Calculated properties

Task: estimate the HSEsol result for KCaP (P63/mmc).
Answer: calculated band gap 1.64 eV

Task: estimate the PBEsol+DMFT at 600 K with a fixed double counting, paramagnetic result for AsV2 (Pmmn) (double counting: fixed, kelvin: 600).
Answer: paramagnet's gap by DMFT 0.0 eV, mass enhancement by DMFT 1.7, electronic heat capacity coefficient γ by DMFT, per formula unit 13.9 mJ/(mol K²), paramagnet's largest lasting local moment along one axis by DMFT 0.8 μB and largest instantaneous local moment along one axis by DMFT 2.07 μB